Computed values

At the HSE06 on r²SCAN geometries level, an O atom (bonded to 2 In, 1 Ga and 1 Zn; 3.73 Å from the defect) at interstitial H (charge +1; as a hydroxyl; nearest metals Ga at 2.3 Å, Zn at 2.5 Å, Zn at 2.6 Å, Ga at 2.6 Å and Zn at 2.8 Å) in amorphous InGaZnO4 quenched at 270 K/ps (remark: such values missed their lab check; a learned potential made the glass; includes a lasting rearrangement of the glass) shows a ¹⁷O quadrupolar coupling constant C_Q of 3.06 MHz.

At the r2SCAN level, an O atom (bonded to 2 In and 1 Zn; 2.90 Å from the defect) at an O vacancy holding two H (charge +2; as one H on metal and a hydroxyl; the missing O was bonded to 1 In, 1 Ga and 2 Zn; nearest metals Ga at 1.8 Å, Zn at 2.1 Å, In at 2.5 Å, Zn at 2.9 Å and Zn at 3.5 Å) in amorphous In-Ga-Zn oxide (In:Ga:Zn = 4:2:3) (remark: such values missed their lab check; a learned potential made the glass) shows a ¹⁷O quadrupolar coupling constant C_Q of 4.35 MHz and an EFG asymmetry parameter η of 0.54.

According to HSE06 on r²SCAN geometries, an O atom (bonded to 3 In and 1 Zn; 3.16 Å from the defect) at an O vacancy holding one H (charge +1; as H on metal; the missing O was bonded to 1 In and 2 Zn; nearest metals Zn at 2.0 Å, Zn at 2.2 Å, In at 2.5 Å, Zn at 3.0 Å and In at 3.1 Å) in amorphous In-Ga-Zn oxide (In:Ga:Zn = 2:1:3) (remark: such values missed their lab check; a learned potential made the glass) has a ¹⁷O quadrupolar coupling constant C_Q of 4.72 MHz.